| compound | case | theory | remark | dNN(Mo–O) at q = +1 [angstrom] | distance of the Mo atom from the lattice site, charge +1 [angstrom] | dNN(Mo–O) at q = 0 [angstrom] | distance of the Mo atom from the lattice site, charge 0 [angstrom] |
|---|---|---|---|---|---|---|---|
| tetragonal perovskite BTO | Mo_{Ba} | DD-RSH-CAM | the perfect host is probably unstable at 0 K | 1.96 | 0.91 | 1.95 | 0.92 |